crystal, space group, case, theory, volume per atom [A^3/atom]
InAl4P2Sb3, R3m, at 4 GPa, PET-OMat-S (machine-learned potential), 25.7
Na3PSe3S, R3m, -, mBEEF, 24.0